| compound | case | theory | remark | energy of the transition state relative to the neutral dangling bond alone and H2O in the gas [eV] |
|---|---|---|---|---|
| near-interface Ga dangling bond backed by three N, HfO₂ on GaN(0001) | 0.7 Å into the GaN from interface 1, the Ga face, (0001), of GaN against HfO2, total charge 0, reaction: Ga• + H2O → Ga-OH + H | LC-ωPBE | one path at one site in one model; the released atom ends up bonded, not free; a doubtful saddle; no saddle lies above both ends; more than one step, with one saddle converged; not checked against measurements | 0.36 |